Computed values

(110) Ti₆C₅ surface [C2/m], 4.4 Å thin film
functional: vdW-DF3-opt1
DOS near EF (about ±0.2 eV): 0.796 states/eV per atom